Calculated properties

Calculations on L12 TmPt3 with PBEsol+SOC yield a density of states N(E) averaged over approximately EF ± 0.2 eV of 2.847 states/eV per atom, a largest single-site spin moment (m_max) of 1.484 μB and a magnitude of the largest atomic orbital magnetic moment of 2.673 μB.
Calculations on a thin film exposing the (010) face of Hf5TaC6 (thickness ≈ 15 Å, indexed as {110} in the underlying cubic cell) with HISS yield a density of states N(E) averaged over approximately EF ± 0.2 eV of 0.157 states/eV per atom.
With GGA-PBEsol, we obtain for Ba3Hf3As2P4 (P-1) a density of states N(E) averaged over approximately EF ± 0.4 eV of 0.224 states/eV per atom, a Voigt–Reuss–Hill shear modulus of 43.46 GPa, an E_VRH of 109.2 GPa, a maximum zone-centre phonon frequency ω_max of the modelled cell of 304.9 cm-1, an energy relative to the composition-weighted average of BaHfAs2 and BaHfP2 in their R-3m forms of 2.198 meV atom⁻¹ and a VRH Poisson's ratio of 0.257.
Calculations on ZrIrCuAl (F-43m) with HSE06 (remark: doubtful: it includes the strain energy of another functional's geometry) yield an E_form of -0.8 eV/atom.